DFT results

Task: estimate the r²SCAN+rVV10 result for a (0 1 0)-oriented C$_8$H$_8$BF$_2$LiN$_2$O$_4$ surface in P2$_1$/m (terminated by N (out of ON) over C, 2 H, C, C, 2 H, 2 H, C, C, 2 H, C, ON, O, C, LiBF$_2$, C, O, ON, C, 2 H, C, C, 2 H, 2 H, C, C, 2 H, C, ON and O, from the bulk band edges).
Answer: valence band maximum below the vacuum level 7.75 eV

Q: What does HSE06 give for a (0 1 0)-oriented SnB$_2$S$_4$ surface in P2$_1$/c (terminated by S over B, from the bulk band edges)?
A: The valence band maximum below the vacuum level is 5.97 eV.

Task: estimate the HSE06 result for a (1 0 0)-oriented half-Heusler YNiSb surface (terminated by a half-occupied layer of Ni over YSb, from the bulk band edges).
Answer: valence band maximum below the vacuum level 3.70 eV

Task: estimate the HSE06 result for a (0 0 1)-oriented Sr$_3$W$_2$O$_9$ surface in C2/c (terminated by Sr over 3 O, from the bulk band edges).
Answer: valence band maximum below the vacuum level 6.32 eV